DFT results

With MACE-MPA-0 (machine-learned potential), we obtain for YMn2SiP (I4mm) a B0 of 123 GPa. Calculations on HfTa3Ti6Ir2 (R3m, #160) with MACE-MPA-0 (machine-learned potential) yield a B0 of 146 GPa. With LDA, we obtain for B4PAsSb2 (Pmm2) a B0 of 129 GPa. Calculations on Sr2Zn3 (P-3m1) with PET-OMat-S (machine-learned potential) yield a B0 of 25 GPa. With HSE12s, we obtain for Rh4GaAlSn2 (Pmmm) a B0 of 193 GPa. With PBEsol, we obtain for InGa4Sb3Te3 (Pmm2, #25) a B0 of 32 GPa. With PET-MAD-S 1.6 (machine-learned potential), we obtain for BaW2S6 (C2/m, #12) a B0 of 54 GPa. Calculations on MoNiSi2 (P4/nmm, #129) with HSE06 yield a B0 of 215 GPa.